DFT results

amorphous InGaZnO<sub>4</sub> network, reaction Ga-O + NH3 → Ga-NH2 + H-O of one molecule with one Ga-O bond, at one 1.84 Å bond picked as typical, with the attacked Ga bonded to 4 O, and the leaving O to 2 Ga and 1 Zn at angles of 111° and 113° to the bond by rev-vdW-DF2 on r2SCAN+rVV10 geometries (remark: the same calculation in r2SCAN+rVV10 missed its lab check on reaction energies; a learned potential made the glass; other bonds change too; the search is unsure in glasses with a metal; the attacked bond doesn't fully break) -> net reaction energy E<sub>rxn</sub> (reference: molecule in vacuum and empty glass matrix, negative values favorable) 2.06 eV
rhombohedral LaAlO<sub>3</sub> (R-3c), lanthanum vacancy defect (Vac<sub>La</sub>), net spin 4 μB at charge +1 and 3 μB at charge 0 by DD-r2SCAN (remark: the spin is unsure) -> mass-weighted atomic displacement between the relaxed +1 and 0 charge states 3.02 amu^½ Å, max. atomic displacement, +1/0 0.22 angstrom
a regular Hf-O bond near the interface of HfO2 on Si(001), 1.7 Å into the amorphous HfO2 from interface 1, the upper (001) face of Si against HfO2, total charge 0, reaction: Hf-O + NH3 → Hf-NH2 + H-O by r2SCAN + transition-state theory with a kT/h prefactor (remark: one path at one site in one model; the bonds that change differ from those named; not checked against measurements) -> log10 of the ZPE-corrected forward rate constant in s⁻¹ at 125 °C -5.4, log10 of the ZPE-corrected forward rate constant in s⁻¹ at 400 °C 2.3, log10(k<sub>reverse</sub> [s⁻¹]) at 125 °C, incl. ZPE 7.4, log10(k<sub>reverse</sub> [s⁻¹]) at 400 °C, incl. ZPE 9.9
SiO<sub>2</sub>/Si<sub>3</sub>N<sub>4</sub> stack, O vacancy (charge +2; 0.2 Å into the amorphous SiO2 from the interface; nearest its centre are Si at 1.6 Å, O at 1.8 Å and O at 1.8 Å) in a stack by PBEsol on HSE06 geometries (remark: atoms' shifts narrowly missed their lab check; one small model of the interface; the defect has rebonded away from its first site) -> change in initial-state Si 2p binding energy caused by the defect at one atom 2.8 Å from its centre 1.12 eV, change in initial-state O 1s binding energy caused by the defect at one atom 2.8 Å from its centre 1.26 eV, change in initial-state N 1s binding energy caused by the defect at one atom 2.8 Å from its centre 1.11 eV, change in initial-state O 1s binding energy caused by the defect at one atom 2.9 Å from its centre 1.04 eV, change in initial-state N 1s binding energy caused by the defect at one atom 3.0 Å from its centre 1.22 eV, change in initial-state Si 2p binding energy caused by the defect at one atom 3.0 Å from its centre 1.47 eV
MgO, nitrogen-on-oxygen substitution (N<sub>O</sub>), net spin 1 μB at charge +4 and 0 μB at charge +3 by DD-r2SCAN (remark: it has rearranged away from the named sites; an unsure charge correction) -> (4+/3+) thermodynamic transition level above the valence band edge 1.29 eV, (4+/3+) thermodynamic transition level below the conduction band edge 7.34 eV
monoclinic HfO<sub>2</sub>, tungsten–vacancy defect pair (W<sub>Hf</sub>–Vac<sub>O</sub>), on the O site with 3 Hf neighbours at a mean 2.08 Å, net spin 1 μB at charge +3 and 2 μB at charge +2 by HISS (remark: the spin is unsure; the pair isn't bound at some charges; such values missed their lab check) -> PL band width W(0 K) for electron capture by the +3 state 0.56 eV
ZnO (P6<sub>3</sub>mc), wurtzite structure, under a constant hydrostatic tension of 2 GPa, in tension along [2-1-10], other stresses relaxed, stress and strain counted from the hydrostatic state by DFT (r2SCAN) -> transverse strain ε<sub>⊥</sub> orthogonal to [0001] and the load under an applied tensile strain of 15% -7.6 %, transverse strain ε<sub>⊥</sub> orthogonal to [0001] and the load under an applied tensile strain of 17.5% -9.2 %, transverse strain ε<sub>⊥</sub> orthogonal to [0001] and the load under an applied tensile strain of 18.2% -9.8 %, transverse strain ε<sub>⊥</sub> orthogonal to [0001] and the load under an applied tensile strain of 20% -10.4 %
Sb grain-boundary diffusion in the (11-21)[1-100] symmetric tilt GB of HCP Ru by RPBE (remark: the same calculation in r2SCAN missed its lab check) -> ΔE<sub>seg</sub> (reference: most stable solute site in bulk Ru, negative = segregation favored) -0.54 eV
Ir(111) covered by a quarter monolayer of fcc-hollow O in a (2×2) structure, band of the wag of CH2 bonded to C and Ir (one mode per cell) at the reacting site after the step Ru(EtCp)2 → C14H17Ru* + H* (Ru(EtCp)2 dissociates at a C-H bond of an ethyl's CH3), 1.0 nm² cell by r2SCAN+rVV10 (remark: the product may have lower forms) -> portion of the band attributable to the stated motion 66 %
amorphous In-Ga oxide (In:Ga = 1:1), O atom (bonded to 3 In and 1 Ga; 2.99 Å from the defect) at interstitial H (charge +1; as a hydroxyl; nearest metals Ga at 2.5 Å, In at 2.6 Å, In at 2.9 Å, Ga at 3.1 Å and Ga at 3.2 Å) by DFT (r2SCAN) (remark: not checked against measurements; a learned potential made the glass; without the cell's charged background, about 0.2 eV higher per unit of positive charge; with the core hole its sign may differ) -> initial-state ΔBE(O 1s) vs. the O mean in the defect-free film 0.01 eV, initial-state contribution to the O 1s binding energy shift, referenced to the same atom with no defect present 0.10 eV
amorphous 5:1:6 indium-gallium-zinc oxide, O atom (bonded to 1 In and 3 Zn at 1.96 to 2.25 Å), defect-free, quenched sample 5 by r2SCAN with semicore states (remark: such values missed their lab check; a learned potential made the glass) -> ¹⁷O quadrupole coupling constant (C_Q) -2.79 MHz
Nb (Im-3m), bismuth diffusing by the vacancy mechanism, on Nb's site, paired with a vacancy of Nb by PBEsol on r2SCAN geometries (remark: the same calculation in r2SCAN missed its lab check on differences between solutes) -> diffusion activation energy at the equilibrium vacancy concentration 3.22 eV, activation energy of diffusion at a fixed vacancy concentration 0.36 eV
one extra H2O molecule (intact or dissociated into two OH groups) in amorphous In-Ga-Zn-O (In:Ga:Zn = 1:4:1), at a site beside a void where it rests at charge 0 as two hydroxyls, with O bonded to Zn at 2.01 Å, Zn at 2.08 Å, In at 2.17 Å, and O bonded to Ga at 1.98 Å, Ga at 1.98 Å by HSE06 (relaxed in HSE06) (remark: a learned potential made the glass; not checked against measurements, and a related check on crystals missed; one site in one model) -> energy change on splitting the molecule into two hydroxyl groups -0.11 eV
bilayer of α-In2Se3-type Ga2Te3 (fourfold side down) in AbBcA CaAbC stacking, sites lettered from the bottom, anions in capitals by optB86b-vdW (remark: not checked against measurements; rough, as the gap is nearly or fully closed; a layer's own planes slip at some shifts, so it may keep its form only by symmetry) -> electrostatic potential offset between vacuum plateaus (top minus bottom) -829.2 mV, interlayer shear mode frequency in the rigid-layer approximation 11.4 1/cm, ω<sub>LBM</sub> (rigid layers) 20.2 1/cm
4H-SiC, complex formed by a vanadium-on-silicon substitution and interstitial fluorine, 4H polytype, charge -2, spin 1, on the hexagonal site of Si, about Cs symmetry, nucleus: C with 3 Si at 1.83 to 1.84 Å and 1 V at 2.03 Å, 2.03 Å from the atom with the most spin by r2SCAN on HSE06 geometries -> local spin population from Voronoi analysis 0.017 electrons
CH<sub>3</sub>CH<sub>2</sub>OH* → CH<sub>2</sub>CH<sub>2</sub>OH* + H* on Rh(111) precovered with 9.9 F/nm², 1.01 nm² cell by harmonic transition-state theory on RPBE//rev-vdW-DF2 (remark: any barrier to entering the layer is left out) -> log10 of the reactive sticking coefficient at 300 °C, neglecting site blocking by the layer -10.7